Simulation summary

We ran MACE-MPA-0 (machine-learned potential) on orthorhombic SnHg$_{3}$Se$_{2}$Te$_{2}$ (space group Fmm2, no. 42) and found that its formation energy is -0.14 eV per atom.